Calculated properties

According to r2SCAN+rVV10, Ba2CaGa2P4 (C2/m) (at 300 K) has a lattice thermal conductivity along the a axis of 2.2 W/mK, a lattice thermal conductivity κ_l in the b direction of 4.4 W/mK and a lattice thermal conductivity along [001] of 2.2 W/mK.

At the DFT (r2SCAN) level, Ca2LaVN4 (Pmn2_1, no. 31) shows a powder SHG coefficient of 8.11 pm/V, a largest nonlinear optical coefficient d with fundamental and second harmonic polarised in the same direction of 14.0 pm/V and a Miller's delta of 0.073 pm/V.